Computed values

We ran r²SCAN+rVV10 on a Nb atom (bonded to 5 Cl, and to O of the surface) of intact adsorbed NbCl5 on amorphous HfO2 with 6.7 OH per nm² (coverage 0.84 per nm²) (remark: one small patch, and a learned potential made the glass; a bond of the surface opens) and found that its shortest bond length Nb-Cl is 2.31 Å, its longest bond length Nb-Cl is 2.65 Å, its bond length Nb-O (to the surface) is 1.87 Å and its height above the adsorbate-free surface's top heavy atom is 1.8 Å.